{"formula": "CoBr2", "case": "sheet", "xc": "rev-vdW-DF2", "net moment [μB per atom]": 1.00}
{"formula": "FeCo2BSn", "sg": "P4/mmm, #123", "xc": "DFT-LDA", "net moment [μB per atom]": 0.12}
{"formula": "CoPdPtNi2", "sg": "Pm, #6", "case": "(1,1) superlattice", "xc": "DFT (PBE)", "net moment [μB per atom]": 0.74}
{"formula": "MnFeS2O8", "sg": "C2/m", "case": "1 + 1 superlattice", "xc": "DFT (PBE)", "net moment [μB per atom]": 0.75}
{"formula": "NbVO4", "sg": "Pmn2_1, #31", "case": "(2,2) superlattice", "xc": "DFT (PBEsol)", "net moment [μB per atom]": 0.30}
{"formula": "CoI2", "case": "2D sheet, bilayer, parallel stacking, I over I", "xc": "HSE06 hybrid DFT", "net moment [μB per atom]": 0.33}
{"formula": "CeYCu2Zn2P4", "sg": "Pc, #7", "case": "(2,2) superlattice", "xc": "DFT (PBE)", "net moment [μB per atom]": 0.09}
{"formula": "Mn2CoNiSi2", "sg": "P-6m2, #187", "case": "(1,1) superlattice", "xc": "DFT (PBEsol)", "net moment [μB per atom]": 0.74}
{"formula": "CoPd", "sg": "P-6m2, #187", "case": "(1,1) superlattice", "xc": "r2SCAN meta-GGA", "net moment [μB per atom]": 1.16, "experiment": "CoPd (Fm-3m): saturation moment per atom 1.16 μB (extrapolated to 0 K and infinite field, magnetic induction)"}
{"formula": "FeCo3", "sg": "Pmm2", "xc": "DFT (PBEsol)", "net moment [μB per atom]": 1.80}
{"formula": "V6NiSi", "sg": "Pm-3, #200", "case": "(1,1) superlattice", "xc": "DFT-LDA", "net moment [μB per atom]": 0.00}
{"formula": "paraelectric hexagonal YMnO3", "xc": "DFT-LDA", "net moment [μB per atom]": 0.77, "experiment": "YMnO3 (hexagonal, P63cm): saturation moment per atom 0.04 μB (in a saturating field, average per Mn over oxygen-deficient strained film on Al2O3 with coexisting ferromagnetic and antiferromagnetic regions, SQUID magnetometry)"}
{"formula": "FeBr2", "case": "2D sheet", "xc": "DFT (PBE)", "net moment [μB per atom]": 1.33}
{"formula": "RuIrCo", "sg": "P3m1", "xc": "DFT-LDA", "remark": "doubtful", "net moment [μB per atom]": 0.29}
{"formula": "Fe4PdPtNi2", "sg": "P4/mmm, #123", "case": "(1,1) superlattice", "xc": "LAK", "net moment [μB per atom]": 1.75}
{"formula": "L10 NiPd", "sg": "P4/mmm, #123", "case": "(1,1) superlattice", "xc": "DFT (PBE)", "net moment [μB per atom]": 0.53}
{"formula": "VTe2", "case": "2D sheet", "xc": "WC", "net moment [μB per atom]": 0.33}
{"formula": "CoCuAl2", "sg": "P4/mmm, #123", "xc": "DFT (PBEsol)", "net moment [μB per atom]": 0.10}
{"formula": "VS2", "case": "2D sheet, bilayer, 180° twist, S on top of S", "xc": "DFT-LDA", "net moment [μB per atom]": 0.12}
{"formula": "MnCrRhCo", "sg": "P4/nmm, #129", "case": "(1,1) superlattice", "xc": "DFT (PBEsol)", "net moment [μB per atom]": 1.74}
{"formula": "Mn6Zn2CN", "sg": "P4/mmm, #123", "xc": "SCAN", "net moment [μB per atom]": 1.85}
{"formula": "CoPt2Ni2", "sg": "R3m, #160", "xc": "DFT (PBE)", "net moment [μB per atom]": 0.75}
{"formula": "Bi2ScFeO6", "sg": "R3, #146", "case": "(1,1) superlattice", "xc": "AM05", "net moment [μB per atom]": 0.50}
{"formula": "Pb2MnSe2Te", "sg": "P3m1", "xc": "DFT (PBE)", "net moment [μB per atom]": 0.83}
{"formula": "VMoSSeTe2", "sg": "P3m1, #156", "case": "(2,2) superlattice", "xc": "DFT (PBE)", "net moment [μB per atom]": 0.13}
{"formula": "TiCrN2", "sg": "P4/nmm", "case": "2 + 2 superlattice", "xc": "DFT (PBE)", "remark": "not the ground state", "net moment [μB per atom]": 0.59}
{"formula": "CrSe2", "case": "2D sheet", "xc": "PW91", "net moment [μB per atom]": 0.71}
{"formula": "Co2NiPtGe2Si2", "sg": "P4mm", "case": "2 + 2 superlattice", "xc": "DFT (PBEsol)", "net moment [μB per atom]": 0.03}
{"formula": "Fe2Co3Pt3", "sg": "P-4m2", "xc": "r2SCAN meta-GGA", "net moment [μB per atom]": 1.62}
{"formula": "C15 HfCo2", "sg": "Fd-3m", "xc": "LDA (VWN)", "net moment [μB per atom]": 0.17}
{"formula": "KLaTiRuO6", "sg": "P4/mmm, #123", "case": "(2,2) superlattice", "xc": "DFT (PBEsol)", "remark": "doubtful", "net moment [μB per atom]": 0.16}
{"formula": "MnFeNi2", "sg": "I4/mmm, #139", "xc": "DFT (PBEsol)", "net moment [μB per atom]": 1.84}